Ca3 Ge4 S7 (space group R3), carriers: holes | HSE06 | HSE06 hole effective mass along the lightest direction 0.75 m₀ | largest principal hole effective mass (HSE06) 0.96 m₀ | assured hole density-of-states effective mass (HSE06) 1.22 m₀ | p-type Fermi surface complexity factor calculated with the HSE06 hybrid functional 2.0 | assured valence-band Fermi surface complexity factor N_v*K* from HSE06 1.8 | min[E_VB1(k) − E_VB2(k)] for the top two valence bands near the VBM (HSE06) 0.39 eV
Cr1 Ge2 (space group P6₂22) | r²SCAN | calculated bandgap 0.00 eV